Simulation summary

* GeSe in non-crystalline form, reaction Ge-Se + HCl → Ge-Cl + H-Se of one molecule with one Ge-Se bond, at one 2.55 Å bond picked for a low transition state, with the attacked Ge bonded to 2 Se, and the leaving Se to 2 Ge at an angle of 107° to the bond, with the molecule beside it, before it reacts: r²SCAN+rVV10 (remark: a learned potential made the glass) distance from the attacked Ge to the leaving Se 2.70 Å, distance from the attacked Ge to the molecule's Cl 3.81 Å, distance from the molecule's Cl to the transferred H 1.36 Å, distance from the leaving Se to the transferred H 2.01 Å